Computed values

compound	functional	result
Pd3Au/Ir(111)	VASP (RPBE)	d-band centre (ε$_{d}$) -2.02 eV; minimum exchange energy with the second layer 0.99 eV; OH adsorption energy relative to the scaling line 0.12 eV; η$_{ORR}$ 0.579 V; hydrogen evolution reaction (HER) overpotential 0.02 V
Rh3Ru/Ir(111) at +2% strain	our DFT code (PBE)	d-band centre (ε$_{d}$) -1.99 eV; minimum exchange energy with the second layer -0.30 eV; OH adsorption energy relative to the scaling line -0.16 eV; η$_{ORR}$ 1.66 V
Pd/Pt(111) at +1.5% strain, 400 °C	VASP (RPBE)	d-band centre (ε$_{d}$) -1.59 eV; minimum exchange energy with the second layer -0.04 eV; energy change upon adsorption of CO -1.54 eV; ν(M–CO) of atop CO 451 cm-1
Rh-terminated Rh/Ir bilayer on Ru(0001) at an imposed strain ε = +1.1%	RPBE	d-band centre (ε$_{d}$) -1.75 eV; minimum exchange energy with the second layer 0.19 eV; dissolution potential (E$_{diss}$) 0.783 V
Rh/Ru(0001)	our DFT code (PBE)	d-band centre (ε$_{d}$) -2.10 eV; minimum exchange energy with the second layer 0.35 eV; η$_{ORR}$ 1.29 V; hydrogen evolution reaction (HER) overpotential 0.25 V; dissolution potential (E$_{diss}$) 0.823 V
Pt3Ag/Co/Rh(111) at +1% strain	our DFT code (PBE)	d-band centre (ε$_{d}$) -2.48 eV; minimum exchange energy with the second layer 0.73 eV; OH adsorption energy relative to the scaling line 0.27 eV; η$_{ORR}$ 0.464 V; hydrogen evolution reaction (HER) overpotential 0.04 V
Ru3Ge/Ru(0001) at +2% strain, 285 °C	our DFT code (PBE)	d-band centre (ε$_{d}$) -1.45 eV; minimum exchange energy with the second layer 1.41 eV; energy change upon adsorption of CO -1.93 eV; atop CO C-O stretch 1992 cm-1